First-principles data

PBEsol predicts that LiC2HO2(010) surface in P-1 (9.4 Å film) has a valence band maximum below the vacuum level of 6.28 eV.
HSEsol predicts that KCrOsO6(11-20) surface in P312 (10.2 Å film) (remark: not the ground state; doubtful: this k-mesh is coarse for a metal) has a valence band maximum below the vacuum level of 6.45 eV.